DFT results

| Crystal | Space group | Case | Method | Result |
|---|---|---|---|---|
| LiZn₂AlSe₄ | I-4, tetragonal | constrained to the LiCd₂AlSe₄ lattice | r2SCAN | single-crystal elastic constant C13 19.66 GPa; single-crystal elastic constant C33 52.52 GPa; single-crystal elastic constant C44 28.86 GPa; ν (Hill average) 0.198; polycrystalline longitudinal elastic wave velocity vl 3.975 km s⁻¹; shear sound speed (polycrystalline) 2.441 km s⁻¹ |
| Ga3Al2P2Sb3 | I-4m2 | - | r2SCAN | single-crystal elastic constant C13 46.45 GPa; single-crystal elastic constant C33 104.2 GPa; single-crystal elastic constant C44 48.06 GPa; ν (Hill average) 0.247; calculated Vickers hardness (empirical relation) 6.020 GPa; polycrystalline longitudinal elastic wave velocity vl 5.123 km s⁻¹ |
| Ti2FeCu | P4/mmm | - | HSE06 | single-crystal elastic constant C13 138.3 GPa; single-crystal elastic constant C33 223.9 GPa; single-crystal elastic constant C44 88.76 GPa; ν (Hill average) 0.301; polycrystalline longitudinal elastic wave velocity vl 6.468 km s⁻¹; shear sound speed (polycrystalline) 3.452 km s⁻¹ |
| KZnInCl₆ | P312, trigonal | - | r2SCAN | single-crystal elastic constant C13 14.00 GPa; single-crystal elastic constant C33 18.43 GPa; single-crystal elastic constant C44 8.99 GPa; ν (Hill average) 0.312; polycrystalline longitudinal elastic wave velocity vl 3.373 km s⁻¹; shear sound speed (polycrystalline) 1.763 km s⁻¹ |
| TlLiZnS₂ | I-4m2, tetragonal | - | r2SCAN | single-crystal elastic constant C13 23.43 GPa; single-crystal elastic constant C33 55.97 GPa; single-crystal elastic constant C44 6.32 GPa; ν (Hill average) 0.336; polycrystalline longitudinal elastic wave velocity vl 3.257 km s⁻¹; shear sound speed (polycrystalline) 1.621 km s⁻¹ |
| ordered Sr₀.₅Ca₀.₅TiN₂ | P4mm, tetragonal | - | PBEsol | single-crystal elastic constant C13 79.35 GPa; single-crystal elastic constant C33 207.5 GPa; single-crystal elastic constant C44 50.77 GPa; ν (Hill average) 0.376 |
| Sr₂PdH₄ | I4/mmm, tetragonal | - | PBEsol | single-crystal elastic constant C13 23.87 GPa; single-crystal elastic constant C33 77.30 GPa; single-crystal elastic constant C44 15.83 GPa; ν (Hill average) 0.274; polycrystalline longitudinal elastic wave velocity vl 3.913 km s⁻¹; shear sound speed (polycrystalline) 2.184 km s⁻¹ |
| Sc₂ZrIn | P4/mmm, tetragonal | - | HSE12s | single-crystal elastic constant C13 66.63 GPa; single-crystal elastic constant C33 87.88 GPa; single-crystal elastic constant C44 84.34 GPa; ν (Hill average) 0.248; polycrystalline longitudinal elastic wave velocity vl 5.107 km s⁻¹; shear sound speed (polycrystalline) 2.955 km s⁻¹ |